First-principles data

| crystal | space group | system | theory | remark | result |
|---|---|---|---|---|---|
| tetragonal B2NP | P-4m2 | (110)-plane biaxial strain: +1.5% | GGA-PBEsol | - | energy relative to the unstrained cell 6.271 meV/atom; mean in-plane stress, positive in tension 7.783 GPa |
| monoclinic MgCu2SiSeTe3 | Cm | (001)-plane biaxial strain: +2.25% | GGA-PBEsol | - | energy relative to the unstrained cell 4.905 meV/atom; mean in-plane stress, positive in tension 1.337 GPa |
| rhombohedral aluminium carbide | - | (10-10)-plane biaxial strain: +1% | PET-OMAD-S (machine-learned potential) | - | energy relative to the unstrained cell 2.350 meV/atom; mean in-plane stress, positive in tension 3.229 GPa |
| rhombohedral B4N2PAs | R3m | under uniaxial strain of +2.4% in the [11-20] direction, other dimensions fixed | r²SCAN | - | energy relative to the unstrained cell 5.327 meV/atom; uniaxial stress, positive in tension 7.352 GPa |
| rhombohedral Sn2Ge3S2Se3 | R3m | uniaxial strain ∥ [0001]: -0.75% | r²SCAN+rVV10 | - | energy relative to the unstrained cell 0.095 meV/atom; uniaxial stress, positive in tension -0.173 GPa |
| tetragonal Ba2Sr2P2O | I4/mmm | (001)-plane biaxial strain: +2%, cell clamped out of plane | r²SCAN | - | energy relative to the unstrained cell 8.816 meV/atom; mean in-plane stress, positive in tension 2.356 GPa |
| orthorhombic InTaO4 (indium orthotantalate) | Cmmm | uniaxial strain ∥ [100]: +1% | PET-OMat-S (machine-learned potential) | - | energy relative to the unstrained cell 1.534 meV/atom; uniaxial stress, positive in tension 3.823 GPa |
| Pb3Sn2SeTe4 | R-3m | -0.8% biaxial strain in the (11-20) plane | r²SCAN | - | energy relative to the unstrained cell 1.195 meV/atom; mean in-plane stress, positive in tension -0.742 GPa |
| InSb-IV | Cmcm | +2.4% uniaxial strain along [001] | GGA-PBEsol | doubtful | energy relative to the unstrained cell 3.124 meV/atom |
| orthorhombic GaAlB2Sb4 | Pmm2 | (001)-plane biaxial strain: +3% | PET-OMat-S (machine-learned potential) | - | energy relative to the unstrained cell 13.57 meV/atom; mean in-plane stress, positive in tension 2.968 GPa |
| CsCl-type CoSi | Pm-3m | -2.25% biaxial strain in the (001) plane | PET-OMat-S (machine-learned potential) | - | energy relative to the unstrained cell 0.004 meV/atom; mean in-plane stress, positive in tension 0.164 GPa |
| HfO2 | Pca21 | -2% uniaxial strain along [010] | GGA-PBEsol | - | energy relative to the unstrained cell 4.560 meV/atom; uniaxial stress, positive in tension -6.353 GPa |
| LaCuO2 | P63/mmc | +1% biaxial strain in the (0001) plane, other dimensions held | PBEsol+D3(BJ) | - | energy relative to the unstrained cell 2.327 meV/atom; mean in-plane stress, positive in tension 2.357 GPa |
| monoclinic CaTlSbBr2Cl4 | C2 | uniaxial strain ∥ [001]: +3% | r²SCAN | - | energy relative to the unstrained cell 0.835 meV/atom; uniaxial stress, positive in tension 0.258 GPa |
| cubic TaNiGa | F-43m | (001)-plane biaxial strain: -1% | PET-OMat-S (machine-learned potential) | - | energy relative to the unstrained cell 2.939 meV/atom; mean in-plane stress, positive in tension -3.030 GPa |
| orthorhombic InS (indium(II) sulfide) | Pnnm | (100)-plane biaxial strain: -1% | optB88-vdW | - | energy relative to the unstrained cell 0.881 meV/atom; mean in-plane stress, positive in tension -0.578 GPa |
| fluorite-type cobalt disilicide | Fm-3m | uniaxial strain ∥ [111]: -3% | CHGNet 0.3.0 (machine-learned potential) | - | energy relative to the unstrained cell 3.015 meV/atom; uniaxial stress, positive in tension -2.992 GPa |
| rhombohedral BaBiO3 | R-3 | +1.6% uniaxial strain along [0001] | optB88-vdW | - | energy relative to the unstrained cell 1.749 meV/atom; uniaxial stress, positive in tension 1.961 GPa |
| tetragonal ordered AgCl0.75Br0.25 | I-42m | uniaxial strain ∥ [001]: +1.5% | r²SCAN+D3(BJ)-ATM | - | energy relative to the unstrained cell -0.002 meV/atom; uniaxial stress, positive in tension 0.000 GPa |
| rhombohedral perovskite lanthanum gallium oxide | - | (0001)-plane biaxial strain: +3.6% | AM05 | - | energy relative to the unstrained cell 31.99 meV/atom; mean in-plane stress, positive in tension 11.87 GPa |
| Ag2In2SeS3 | C2 | +1.5% biaxial strain in the (001) plane | r²SCAN | - | energy relative to the unstrained cell 2.008 meV/atom; mean in-plane stress, positive in tension 0.849 GPa |
| Ga4CO4 | I-4 | +1.5% uniaxial strain along [110] | GGA-PBEsol | - | energy relative to the unstrained cell 1.055 meV/atom; uniaxial stress, positive in tension 1.776 GPa |
| 4H-carborundum | P6_3mc | +3% shear, axes [0001] and [1-100] | non-SCC DFTB (tight binding) | - | energy relative to the unstrained cell 4.929 meV/atom; shear stress 4.982 GPa |
| In4N3As | P3m1 | -2.4% uniaxial strain along [0001] | PET-OMat-S (machine-learned potential) | - | energy relative to the unstrained cell 3.994 meV/atom; uniaxial stress, positive in tension -2.838 GPa |